Calculated properties

LDA run on lanthanum-doped tetragonal HfO2 (P42/nmc), 6.25% of cation sites, with O vacancies on 1.56% (compensating) plus 3.12% (uncompensated) of O sites, cell and ions relaxed to zero stress, single Hf30La2O61 SQS cell (remark: the same calculation in r2SCAN+rVV10 missed its lab check; the tetragonal cell is distorted, and is tetragonal only on average) finished: energy relative to the polar Pca21 phase = 17.4 meV per formula unit